r²SCAN molecular dynamics predicts that a recoiling Te atom in Sb2Te3 (tetradymite structure, bonded to 3 Sb, 140-atom cell at 0 K, at r2SCAN+rVV10's lattice, kicked about 3° off [11-20], 42° from pointing at a bonded neighbour, on a line that passes 0.2 Å from the Te atom 4.3 Å ahead) (remark: not checked against measurements) has a stored defect energy after relaxation (8.29 eV PKA) of 2.28 eV, a stored defect energy after relaxation (11.9 eV PKA) of 2.28 eV, a stored defect energy after relaxation (13.1 eV PKA) of 3.37 eV and a stored defect energy after relaxation (14.3 eV PKA) of 3.34 eV.

RPBE on r²SCAN geometries gives a lattice Ga atom given an initial recoil energy in gallium nitride (P6_3mc) (wurtzite structure, bonded to 4 N, 192-atom cell at 0 K, kicked along [0.91 -0.22 -0.69 -1], 48° from pointing at a bonded neighbour, on a line that passes 0.9 Å from the N atom 4.5 Å ahead, one trajectory after a recoil of 29.7 eV) (remark: not checked against measurements) an excess energy of the relaxed damaged cell over the undamaged cell of 11.02 eV.

r²SCAN predicts that a lattice Hf atom given an initial recoil energy in hafnia (monoclinic baddeleyite structure, axes a < b < c, β = 99°, bonded to 7 O, 192-atom cell at 0 K, kicked about 3° off [010], 38° from pointing at a bonded neighbour, on a line that passes 1.3 Å from the O atom 1.6 Å ahead, one trajectory after a recoil of 42.8 eV) (remark: not checked against measurements) has an excess energy of the relaxed damaged cell over the undamaged cell of 12.84 eV.

RPBE on r²SCAN geometries predicts that a recoiling F atom in AlF3 (α-AlF3 structure, bonded to 2 Al, 176-atom cell at 0 K, kicked about 3° off the line of one of its bonds, towards that neighbour, 3° from pointing at a bonded neighbour, 124° from the c axis, on a line that passes 0.1 Å from the Al atom 1.8 Å ahead, one trajectory after a recoil of 56.3 eV) (remark: not checked against measurements) has an excess energy of the relaxed damaged cell over the undamaged cell of 5.58 eV.